Rb3Pb2PaS6 (C2/m) was studied in r2SCAN+rVV10, where its electrons per atom (filled shells, Pa 5f) equals 1.6, its band centre from the valence band top (filled shells, Pa 5f) equals -1.16 eV, its electrons per atom (filled shells, S 3p) equals 4.7 and its band centre from the valence band top (filled shells, S 3p) equals -1.69 eV. ordered SrIn0.5Al1.5 (Cm, no. 8) was studied in r2SCAN meta-GGA, where its nearest neighbours (Al–Al) equals 2.74 Å, its nearest neighbours (In–Al) equals 2.87 Å, its nearest neighbours (Sr–Al) equals 3.27 Å and its nearest neighbours (Sr–In) equals 3.31 Å. YTiS3 (P21/c) was studied in r2SCAN meta-GGA, where its volume equals 18.9 Å³ per atom. Within r2SCAN meta-GGA, Sr2NiAgAs4 (Amm2) (remark: metallic, and in good metals electrons carry most of the heat) is found to have a bulk over shear modulus of 2.77, a longitudinal sound speed of 4.12 km/s, a transverse sound speed of 2.03 km/s, a mean sound speed of 2.28 km/s, a Debye temperature of 243 K and a minimum lattice thermal conductivity of 0.58 W/(m K). Within r2SCAN meta-GGA, InTi3Hf2 (Pmc21, no. 26) is found to have a states at Fermi level with spin-orbit coupling of 0.86 per eV per atom. 193Ir Mössbauer spectroscopy of Pt2Ir2La3Si4 (Immm, no. 71) was studied in r2SCAN meta-GGA, where its isomer shift against Ir metal (Ir) equals 0.00 mm/s. Within r2SCAN meta-GGA, NiPd2Pt2 (I4/mmm) (remark: metallic, and in good metals electrons carry most of the heat) is found to have a bulk over shear modulus of 2.64, a longitudinal sound speed of 4.63 km/s, a transverse sound speed of 2.32 km/s, a mean sound speed of 2.60 km/s, a Debye temperature of 320 K and a minimum lattice thermal conductivity of 0.88 W/(m K). Within r2SCAN meta-GGA, Cu3Si (Pm-3m) is found to have an interband ε2 (3 eV) of 6.3 and an interband ε2 (5 eV) of 8.2. TiMn2Tl2Te6 (C2/m, no. 12) was studied in r2SCAN+rVV10, where its field gradient Vzz (Ti) equals 0.87 ×10²¹ V/m², its field gradient's asymmetry (Ti) equals 0.89, its quadrupole coupling size (Ti) equals 5.18 MHz and its highest NQR line (Ti) equals 1.02 MHz. Within r2SCAN meta-GGA, PdAg3 (Pm-3m) is found to have a plasma frequency of 7.48 eV, a rms Fermi velocity of 10.8 ×10⁵ m/s and a resistivity times mean free path of 10.1 ×10⁻¹⁶ Ω m². Within HSE06 hybrid DFT, HfAgKSeS2 (P21/m, no. 11) is found to have a calculated least direct gap of 1.25 eV, a calculated band gap with spin-orbit coupling of 1.20 eV and a calculated least direct gap with spin-orbit coupling of 1.24 eV. Within r2SCAN shifted to the HSE06 gap, In2NpSbO8 (Cmmm) is found to have a refractive index at 589 nm (along a) of 2.09, a refractive index at 589 nm (along b) of 1.91 and a refractive index at 589 nm (along c) of 2.13. Zn2AuRhBa4 (P-6m2, no. 187) was studied in r2SCAN+rVV10, where its resistivity times mean free path along worst axis equals 45.0 ×10⁻¹⁶ Ω m². RuZr2Y (Immm, no. 71) was studied in r2SCAN meta-GGA, where its formation energy equals -0.28 eV per atom. Mg30MnCrO32 (P4/mmm) was studied in r2SCAN+U, where its mean Bader basin volume (Mg) equals 4.5 Å³, its mean Bader basin volume (Mn) equals 9.1 Å³, its mean Bader basin volume (Cr) equals 9.2 Å³ and its mean Bader basin volume (O) equals 14.0 Å³. Within r2SCAN meta-GGA, Al3VTi2 (Cmmm, no. 65) is found to have a net magnetic moment of 0.00 μB per atom.